## fluorinated α-Al2O3 (0001) surface with an F coverage of 15.3 nm⁻², reaction Al* + 3 F* + 3 Si(CH3)3(OCH3)(g) → Al vacancy + Al(OCH3)3(g) + 3 SiF(CH3)3(g) at a top Al atom (originally bonded to 3 O and 3 F), 1.37 nm² cell
ωB97M-V//r2SCAN+rVV10 results
remark: r2SCAN+rVV10 missed its lab check on which materials etch
overall reaction energy per atom removed: 4.62 eV

## second transition state in the aqueous cleavage of the Si-O bond of Si(OH)2-O in the ring Si(OH)2O(SiH2O)2 (a cluster model of strained SiO2) by OH⁻, 3 further explicit waters, etchant at 1 mol/L, associative path; at this point: Si-O breaks
ωB97M-V/SMD//B3LYP-D4 results
Si-O Wiberg bond order (bond to the leaving group): 0.25
intrinsic atomic orbital charge on the central Si: 1.89 e
intrinsic atomic orbital charge on the leaving O: -1.05 e

## SiH3Cl(ads) → SiH3(ads) + Cl(ads) on Si-terminated C54-phase TiSi2(111)
harmonic transition-state theory on optB88-vdW//rev-vdW-DF2 results
remark: the same calculation in rev-vdW-DF2 missed its lab check on barriers; a pose with a barely broken bond is lower
log10 of the forward rate constant in s⁻¹ (200 °C): 7.3
log10 of the forward rate constant in s⁻¹ (300 °C): 7.9
log10 of the forward rate constant in s⁻¹ (400 °C): 8.3

## gaseous 1-C6H12, name: 1-hexene
binary-encounter-Bethe (BEB) theory on Hartree-Fock orbitals with an ωB97M-V threshold results
remark: not checked against measurements
electron energy at the peak of the ionization cross section: 75 eV

## the gas-phase dissociation AsS2⁻ → AsS⁻ + S
ωB97M-V//ωB97X-D3(BJ) results
remark: not checked against measurements
dissociation energy at 0 K: 4.26 eV

## polar orthorhombic (Pca21) HfO2 with Lu on 6.25% of the cation sites and Ta on 6.25% of the cation sites, stress-free, one quasi-random Hf28Lu2Ta2O64 cell
hybrid DFT (HSE06) results
mean static permittivity (at fixed strain): 21.3
static permittivity along the long axis a (at fixed strain): 18.8
static permittivity along b (at fixed strain): 23.3
static permittivity along the polar axis c (at fixed strain): 21.8

## [Mn(C2O4)(H2O)4](aq), octahedral, sextet, ligand bound by 2 carboxyl O; ligand, in any protonation state: oxalate
ωB97M-V/SMD//B3LYP-D4 with no outer waters results
intrinsic atomic orbital charge on Mn: 1.45 e
intrinsic atomic orbital charge on the oxalate ligand: -1.77 e
mean intrinsic atomic orbital charge per water ligand: 0.08 e
intrinsic atomic orbital charge on the most positive H: 0.433 e
spin population on Mn: 4.79

## C2H5(a) → CH3(a) + CH2(a) at the Si-terminated WSi2(112) surface, tetragonal polymorph
r2SCAN+rVV10//rev-vdW-DF2 results
remark: not checked against measurements; the surface itself rearranges
reaction energy (each species adsorbed separately): -0.19 eV

## CH2C(O)CHC(ads) → CHC(O)CHC(ads) + H(ads) on the Mo(110) surface
RPBE//rev-vdW-DF2 results
remark: not checked against measurements
reaction energy (each species adsorbed separately): 0.08 eV

## silicon, (Zn_Si–Ge_Si) defect complex, charge 0, spin 1, about Cs symmetry, nucleus: Ge with 3 Si at 2.37 to 2.40 Å and 1 Zn at 2.50 Å, part of the defect and with the most spin
r2SCAN on HSE06 geometries results
remark: the ground state is unsure; the isotropic part lacks core polarization
isotropic ⁷³Ge hyperfine coupling a: -15.5 MHz
axial ⁷³Ge hyperfine coupling b (A∥ = a + 2b): -6.45 MHz

## Si(001)-supported HfO2/SiO2 containing La dopants, Si dangling bond (backed by three Si) (charge -1; 0.4 Å into the Si from the Si/SiO2 interface at the channel's upper face; nearest its centre are Si at 0.0 Å, Si at 2.3 Å and Si at 2.4 Å) in a stack
PBEsol on HSE06 geometries results
remark: atoms' shifts narrowly missed their lab check; one small model of the interface
initial-state O 1s binding-energy shift caused by the defect (one atom 3.4 Å from the defect's centre): -0.20 eV
initial-state Si 2p binding-energy shift caused by the defect (one atom 3.5 Å from the defect's centre): -0.17 eV
initial-state Si 2p binding-energy shift caused by the defect (mean over 2 atoms 3.7 Å from the defect's centre): -0.32 eV
initial-state O 1s binding-energy shift caused by the defect (mean over 2 atoms 3.8 Å from the defect's centre): -0.12 eV
initial-state Si 2p binding-energy shift caused by the defect (one atom 3.9 Å from the defect's centre): -0.25 eV
initial-state Si 2p binding-energy shift caused by the defect (mean over 3 atoms 4.0 Å from the defect's centre, the lower in value of 2 sorts there): -0.29 eV

## OH-covered monoclinic HfO2(-111) (2.3 terminal OH nm⁻², 2.3 bridging OH nm⁻²), band of the antisymmetric Mo-C stretch of C bonded to Mo and O (mixed with the skeletal bend at Hf bonded to seven O; the higher in wavenumber of 2 such; 2 modes per cell) at the reacting site after the step Mo(CO)6 → Mo(CO)5* + CO, 1.3 nm² cell
DFT (PBEsol) results
remark: the product may have lower forms
mean length of the stretching bonds: 1.983 Å

## dissociative (e,2e) reaction of gas-phase HfH4 leading to neutral HfH3 and the H⁺ ion
PBE0-D3(BJ)//ωB97X-D3(BJ) results
remark: not checked against measurements
thermochemical threshold energy at 0 K: 16.87 eV

## isolated neutral Pd–Bi atom pair, lowest electronic state found, relative to the separate atoms
scalar-relativistic LDA results
remark: not checked against measurements; lacks spin-orbit coupling, which matters here
interaction energy (2 Å apart): -0.104 eV
interaction energy (2.2 Å apart): -2.238 eV
interaction energy (2.4 Å apart): -2.725 eV

## single-layer MoS2 with an amorphous SiO2 overlayer, Si atom (bonded to 4 O at 1.54 to 1.67 Å; 1.5 Å from the defect's centre; 2.0 Å into the amorphous SiO2 from the interface) at an O dangling bond (backed by one Si) (charge -1; 0.7 Å into the amorphous SiO2 from the interface) in a stack
r2SCAN ΔSCF on HSE06+D3(BJ) geometries results
remark: atoms' shifts narrowly missed their lab check; one small model of the interface; the frozen core made Si's shifts 12% too large in test molecules
core-level Si 2p binding-energy shift (relative to the mean line inside the amorphous SiO2 without the defect): -2.80 eV

## the gas-phase reaction Zr(MeCp)(OEt)3 → Zr(MeCp)(OEt)2 + OEt
ωB97M(2)//PBE0-D3(BJ) results
remark: not checked against measurements
bond dissociation enthalpy at 298 K: 448.2 kJ/mol

## antipolar orthorhombic HfO2 (space group Pbca) in which yttrium and cerium substitute for 6.25% and 3.12% of the cations, respectively, and 1.56% of the oxygen sites are left empty to compensate, stress-free, one quasi-random Hf29Y2CeO63 cell
DFT (r2SCAN) results
shortest edge of the pseudocubic cell: 5.040 Å
middle edge of the pseudocubic cell: 5.103 Å
longest edge of the pseudocubic cell: 5.248 Å

## palladium silicide (P-62m, hexagonal), (10-11) slab, outer planes as cut: PdSi/Si/Pd/Pd at depths of 0.0/0.5/0.7/1.2 Å
r2SCAN+rVV10//rev-vdW-DF2 results
remark: not checked against measurements
surface energy (at mid-range chemical potentials): 1.9 J/m2

## dissociative (e,2e) reaction of gas-phase CFClBrI leading to neutral CFClI and the Br⁺ ion
CCSD(T)//ωB97X-D3(BJ) results
thermochemical threshold energy at 0 K: 14.14 eV

## reaction C2* → 2 C* on Ni-terminated δ-Ni2Si(100) (axes b < a < c)
rev-vdW-DF2 results
remark: not checked against measurements
reaction energy (each species adsorbed separately): 1.12 eV

## aqueous binding of C4H4O6²⁻ to [Fe(H2O)6]²⁺ yielding [Fe(C4H4O6)(H2O)3] + 3 H2O, ligand, in any protonation state: L-tartrate
ωB97M-V/SMD//B3LYP-D4 with no outer waters results
remark: this method missed its lab check; the method's mean absolute error on like measurements is 8.1 log units
log10 of the binding constant at 25 °C: 10.2
standard Gibbs energy of reaction at 25 °C: -58.1 kJ/mol

## NH2/NH-terminated amorphous Si3N4 (4.3 NH2/nm², 4.3 NH/nm²), bis(ethylcyclopentadienyl)ruthenium adsorbed on a full inhibitor layer of butanoic acid (bound by nPrCOOH + NH2* → C4H7O2* + NH3; 4.3 per nm²), 1.16 nm² cell
HSE06-D3(BJ)//r2SCAN+rVV10 results
remark: not checked against measurements; one patch of a glass that a learned potential made; the slab has a lower form
molecular adsorption energy (negative if bound): -0.81 eV

## amorphous In-Ga oxide (In:Ga = 1:5), O atom (bonded to 1 In and 3 Ga; 2.59 Å from the defect) at interstitial H (charge -1; as H on metal; nearest metals Ga at 1.7 Å, In at 2.0 Å, Ga at 3.1 Å, Ga at 3.2 Å and Ga at 3.2 Å)
HSE06 on r2SCAN geometries results
remark: such values missed their lab check; a learned potential made the glass; usually not the lowest form at this charge; includes a lasting rearrangement of the glass; the sign means little, as η is near 1
quadrupole coupling C_Q of ¹⁷O: 1.67 MHz

## 2H-tungsten disulphide, C_S center, 2H polytype, at the measured lattice, charge 0, atom: C with 3 W at 2.02 Å and 1 S at 2.62 Å, part of the defect
DFT (r2SCAN) results
Bader charge of C (ground state): -0.98 e

## Ti2N (P42/mnm), Mn on N's site, rich limits set by the pure elements or spontaneous vacancies, ignoring other compounds
RPBE on r2SCAN geometries results
remark: not checked against measurements
solution energy (Ti-rich, Mn from bulk Mn): 2.34 eV
solution energy (N-rich, Mn from bulk Mn): 5.89 eV

## decomposition of adsorbed Ta(NH)F5 to adsorbed Ta(NH)F4 and adsorbed F on the nitrogen-terminated (10-11) face of ε-TaN
rev-vdW-DF2 results
remark: this method puts whole depositions too far uphill
reaction energy (each species adsorbed separately): -1.21 eV

## Pt(111)/amorphous HfO2/Pt(111) stack, Hf atom (bonded to 4 O at 1.94 to 2.14 Å and 1 Pt at 2.63 Å; 2.3 Å into the amorphous HfO2 from the electrode's outer plane) in a stack
r2SCAN ΔSCF results
remark: atoms' shifts narrowly missed their lab check; one small model of the interface; the stack has a lower, rebuilt form; the shift's zero is unsure by a few tenths of an eV; the frozen core made Hf's shifts 21% too large in test molecules
core-level Hf 4f binding-energy shift (relative to the mean line 3 to 5.5 Å from the metal in the amorphous HfO2): -0.61 eV

## Hf0.5Zr0.5O2 with the monoclinic P21/c structure and dual cation substitution by Ga (9.38%) and V (9.38%), stress-free, one quasi-random Hf13Zr13Ga3V3O64 cell
hybrid DFT (HSE06) results
remark: not checked against measurements
shortest edge of the pseudocubic cell: 5.087 Å
middle edge of the pseudocubic cell: 5.096 Å
longest edge of the pseudocubic cell: 5.358 Å

## a-InGaZnO4 (low density, 5.24 g/cc), O atom (bonded to 1 In, 1 Ga and 1 Zn; 2.56 Å from the defect) at an O vacancy holding one H (charge -1; as H on metal; the missing O was bonded to 1 In, 1 Ga and 1 Zn; nearest metals In at 1.5 Å, Ga at 1.7 Å, Zn at 1.9 Å, Zn at 3.4 Å and Zn at 3.4 Å)
HSE06 on r2SCAN geometries results
remark: such values missed their lab check; a learned potential made the glass; metals trap two of the electrons, and in HSE06 such forms are almost never as stable as charge +1
quadrupole coupling C_Q of ¹⁷O: 5.05 MHz

## a-InGaZnO (In:Ga:Zn = 3:1:2), In atom (bonded to 6 O; 3.95 Å from the defect) at interstitial H (charge -1; as a hydroxyl; nearest metals Ga at 2.3 Å, In at 2.7 Å, In at 2.7 Å, Zn at 3.1 Å and In at 3.2 Å)
DFT (r2SCAN) results
remark: such values missed their lab check, which had only other elements; a learned potential made the glass; metals trap two of the electrons, and in HSE06 such forms are almost never as stable as charge +1; includes a lasting rearrangement of the glass
quadrupole coupling C_Q of ¹¹⁵In: -251 MHz
field-gradient asymmetry η: 0.41

## gallium zinc oxide (amorphous, 5 Ga per 1 Zn), O atom (neighbours Ga at 1.89 Å (which has 4 O), Ga at 1.90 Å (4 O), Ga at 2.10 Å (4 O); 3.03 Å from the defect) at an O vacancy (charge +1; the missing O was bonded to 3 Ga; nearest metals Ga at 1.5 Å, Ga at 1.9 Å, Ga at 2.2 Å, Ga at 3.2 Å and Ga at 3.6 Å)
DFT (r2SCAN) results
remark: not checked against measurements; a learned potential made the glass; this form is never the stable one in HSE06
isotropic ¹⁷O hyperfine coupling: -81.0 MHz
principal ¹⁷O hyperfine value (smallest in size): -69.0 MHz
principal ¹⁷O hyperfine value (middle in size): -69.0 MHz
principal ¹⁷O hyperfine value (largest in size): -104 MHz

## nickel monoaluminide (Pm-3m, cubic), in tension along [111], other stresses relaxed
DFT (r2SCAN) results
remark: past the first instability in r2SCAN
distance between the Ni-Al neighbours that the load stretches most (at 30% tensile strain): 3.220 Å